- monoclinic BiAlS₂ (P2/c, monoclinic), (001) surface, 11.8-Å-thick slab: r²SCAN electronic density of states near the Fermi level (within about 0.2 eV) 0.149 states/eV per atom
- BaNi2Si (P63/mmc): HSE12 electronic density of states near the Fermi level (within about 0.2 eV) 0.515 states/eV per atom
- ZrNi2Sn (P63/mmc), (10-10) surface, 11.0 Å film: HSE electronic density of states near the Fermi level (within about 0.2 eV) 0.500 states/eV per atom
- hexagonal WTaC₂ (P6̄m2, hexagonal): SOGGA electronic density of states near the Fermi level (within about 0.2 eV) 0.437 states/eV per atom
- Rh6CoPt2, (100) film, about 11 Å thick (on the ordered crystal's own axes), with Ir for the outermost Rh: r²SCAN electronic density of states near the Fermi level (within about 0.2 eV) 1.249 states/eV per atom, spin polarization near EF 2.24 %, max. atomic spin moment ms 2.309 μB
- orthorhombic Al₂Ti (Pmmn, orthorhombic), (010) surface, 7.5-Å-thick slab: SG4 electronic density of states near the Fermi level (within about 0.2 eV) 0.792 states/eV per atom
- IrCoGe2 (Fm-3m), (110) surface, 4.2 Å film: r²SCAN electronic density of states near the Fermi level (within about 0.2 eV) 0.681 states/eV per atom, spin polarization near EF -26.06 %, max. atomic spin moment ms 1.688 μB
- tetragonal CoCaSi (P4/nmm, tetragonal), (100) surface, 13.5-Å-thick slab: r2SCAN+rVV10 electronic density of states near the Fermi level (within about 0.2 eV) 0.735 states/eV per atom
- BaPdInSn2 (I4mm), (100) surface, 4.8 Å film: GGA-PBEsol (remark: doubtful) electronic density of states near the Fermi level (within about 0.2 eV) 0.533 states/eV per atom
- cubic GaZnSc₂ (Fm3̄m, cubic), (110) surface, 7.0-Å-thick slab: N12 electronic density of states near the Fermi level (within about 0.2 eV) 0.947 states/eV per atom
- cubic vanadium (Im3̄m, cubic), (101̄0) surface, 11.1-Å-thick slab: LDA electronic density of states near the Fermi level (within about 0.2 eV) 1.698 states/eV per atom
- tetragonal MgCa₄ (I4/m, tetragonal), (110) surface, 6.8-Å-thick slab: GGA-PBEsol electronic density of states near the Fermi level (within about 0.2 eV) 1.335 states/eV per atom
- tetragonal Cu₆Pt (I4/mmm, tetragonal), (101) surface, 8.0-Å-thick slab: GGA-PBEsol electronic density of states near the Fermi level (within about 0.2 eV) 0.414 states/eV per atom
- NiAl6 (R-3): mTASK electronic density of states near the Fermi level (within about 0.2 eV) 0.336 states/eV per atom
- cubic SnAgMg (F4̄3m, cubic), (110) surface, 4.6-Å-thick slab: r2SCAN+SOC (remark: doubtful) electronic density of states near the Fermi level (within about 0.2 eV) 0.535 states/eV per atom
- hexagonal GaCo₃Mg₂ (P6₃/mmc, hexagonal), (101̄0) surface, 4.2-Å-thick slab: r²SCAN electronic density of states near the Fermi level (within about 0.2 eV) 0.694 states/eV per atom, spin polarization near EF -31.96 %, max. atomic spin moment ms 1.787 μB